## Co₃TeO₆ (R3, rhombohedral)
r2SCAN+U results
magnitude of m_s(Co) with SOC: 2.58 μB

## CsPtS₂ (cesium platinum sulfide) (Cmcm, orthorhombic)
r2SCAN+rVV10 results
magnitude of m_s(Pt) with SOC: 0.21 μB
magnitude of m_s(S) with SOC: 0.11 μB

## Ta2FeRu (Fm-3m)
DFT (r2SCAN) results
magnitude of m_s(Fe) with SOC: 2.01 μB
magnitude of m_s(Ru) with SOC: 0.16 μB
net spin moment with SOC: 1.70 μB per formula unit

## CrPd₃Au₁₂ intermetallic (P4/mmm, tetragonal)
DFT (r2SCAN) results
magnitude of m_s(Cr) with SOC: 3.84 μB

## CoGa2IrO8 (Cmmm)
r2SCAN+U results
magnitude of m_s(Co) with SOC: 0.81 μB

## Cr₃Sb(PO₄)₄ (Pm, monoclinic)
r2SCAN+U results
magnitude of m_s(Cr) with SOC: 2.42 μB
net spin moment with SOC: 9.00 μB per formula unit

## EuAu intermetallic (Pnma, orthorhombic)
DFT (r2SCAN) results
magnitude of m_s(Eu) with SOC: 6.81 μB
net spin moment with SOC: 7.15 μB per formula unit

## Sr2PdAuN (P4/mmm)
DFT (r2SCAN) results
magnitude of m_s(Pd) with SOC: 0.16 μB
magnitude of m_s(N) with SOC: 0.18 μB

## CrNp2S6 (P21/c)
DFT (r2SCAN) results
magnitude of m_s(Cr) with SOC: 2.45 μB
magnitude of m_s(Np) with SOC: 2.71 μB
magnitude of m_s(S) with SOC: 0.13 μB
net spin moment with SOC: 7.78 μB per formula unit

## RbNiUS₃ (rubidium nickel uranium sulfide) (Cmcm, orthorhombic)
DFT (r2SCAN) results
magnitude of m_s(Ni) with SOC: 0.68 μB
magnitude of m_s(U) with SOC: 1.60 μB
net spin moment with SOC: 0.91 μB per formula unit

## CoPt₅ intermetallic (Cmmm, orthorhombic)
DFT (r2SCAN) results
magnitude of m_s(Co) with SOC: 2.31 μB
net spin moment with SOC: 3.37 μB per formula unit

## NiRh5Ir6 (Immm)
DFT (r2SCAN) results
magnitude of m_s(Ni) with SOC: 0.67 μB
net spin moment with SOC: 1.80 μB per formula unit

## RbCaUI6 (P-31c)
r2SCAN+U results
magnitude of m_s(U) with SOC: 2.76 μB
net spin moment with SOC: 2.90 μB per formula unit

## TiFe₄Pt intermetallic (F4̄3m, cubic)
DFT (r2SCAN) results
magnitude of m_s(Ti) with SOC: 0.99 μB
magnitude of m_s(Fe) with SOC: 2.67 μB
magnitude of m_s(Pt) with SOC: 0.36 μB
net spin moment with SOC: 9.40 μB per formula unit

## VCr₂Pt₉ intermetallic (P4/mmm, tetragonal)
DFT (r2SCAN) results
magnitude of m_s(V) with SOC: 1.42 μB
magnitude of m_s(Cr) with SOC: 3.15 μB
magnitude of m_s(Pt) with SOC: 0.10 μB
net spin moment with SOC: 7.09 μB per formula unit

## FePd6Au3 (P21/m)
DFT (r2SCAN) results
magnitude of m_s(Fe) with SOC: 3.57 μB
net spin moment with SOC: 4.78 μB per formula unit

## Cs₃AmSb₂O₆ (P3̄m1, trigonal)
DFT (r2SCAN) results
magnitude of m_s(Am) with SOC: 5.27 μB
net spin moment with SOC: 5.82 μB per formula unit

## K₂TlMnBr₆ (potassium thallium manganese bromide) (P1̄, triclinic)
r2SCAN+U+rVV10 results
magnitude of m_s(Mn) with SOC: 4.45 μB

## Cs₃CuHg₂F₉ (cesium copper mercury fluoride) (C2/m, monoclinic)
r2SCAN+U results
magnitude of m_s(Cu) with SOC: 0.79 μB

## Zr₂MnAu intermetallic (P4/mmm, tetragonal)
DFT (r2SCAN) results
magnitude of m_s(Zr) with SOC: 0.55 μB
magnitude of m_s(Mn) with SOC: 3.64 μB
net spin moment with SOC: 1.90 μB per formula unit

## Rb2NpSnSe4 (P2/m)
r2SCAN+rVV10 results
magnitude of m_s(Np) with SOC: 2.96 μB

## CsOsF₆ (cesium osmium fluoride) (R3̄, rhombohedral)
DFT (r2SCAN) results
magnitude of m_s(Os) with SOC: 1.37 μB

## Tl₂Cr₂USe₆ (thallium chromium uranium selenide) (C2/m, monoclinic)
r2SCAN+rVV10 results
magnitude of m_s(Cr) with SOC: 2.98 μB
magnitude of m_s(U) with SOC: 1.84 μB
net spin moment with SOC: 7.89 μB per formula unit

## Cs₂Ag₂PaTe₄ (cesium silver protactinium telluride) (C2/m, monoclinic)
r2SCAN+rVV10 results
magnitude of m_s(Pa) with SOC: 0.98 μB

## NiRh9Pt2 (P4/mmm)
DFT (r2SCAN) results
magnitude of m_s(Ni) with SOC: 1.03 μB
net spin moment with SOC: 2.86 μB per formula unit

## TlBiMnF₆ (thallium bismuth manganese fluoride) (P3̄1c, trigonal)
r2SCAN+U results
magnitude of m_s(Mn) with SOC: 4.27 μB
net spin moment with SOC: 5.00 μB per formula unit

## Co₄Ir₃ intermetallic (P1̄, triclinic)
DFT (r2SCAN) results
magnitude of m_s(Co) with SOC: 2.13 μB
magnitude of m_s(Ir) with SOC: 0.74 μB
net spin moment with SOC: 10.40 μB per formula unit

## Cs3US4 (P2/c)
r2SCAN+rVV10 results
magnitude of m_s(U) with SOC: 1.08 μB

## NbWCr₄ intermetallic (F4̄3m, cubic)
DFT (r2SCAN) results
magnitude of m_s(Cr) with SOC: 0.11 μB
net spin moment with SOC: 0.53 μB per formula unit

## Fe₂RhPt₅ intermetallic (Pbam, orthorhombic)
DFT (r2SCAN) results
magnitude of m_s(Fe) with SOC: 3.54 μB
magnitude of m_s(Rh) with SOC: 0.85 μB
magnitude of m_s(Pt) with SOC: 0.41 μB
net spin moment with SOC: 9.67 μB per formula unit

## LaFeTeO₆ (P3̄1c, trigonal)
r2SCAN+U results
magnitude of m_s(Fe) with SOC: 4.02 μB

## K₂HgF₅ (potassium mercury fluoride) (C2/c, monoclinic)
DFT (r2SCAN) results
magnitude of m_s(Hg) with SOC: 0.34 μB